First-principles data

Within RPBE on rescaled r²SCAN geometries, interstitial H diffusion in ZrSi2 (Cmcm) (remark: not checked against measurements) is found to have a migration barrier for diffusion within the (010) plane (without zero-point energy) of 0.29 eV and a migration barrier for diffusion within the (010) plane (with zero-point energy from r2SCAN) of 0.24 eV. Interstitial O diffusion in TiSi2 (Fddd) (a < b < c) was studied in RPBE on rescaled r²SCAN geometries (remark: not checked against measurements; reaching this path from the most stable site may cost more), where its migration barrier for diffusion within the (010) plane (without zero-point energy) equals 0.47 eV and its migration barrier for diffusion within the (010) plane (with zero-point energy from r2SCAN) equals 0.44 eV.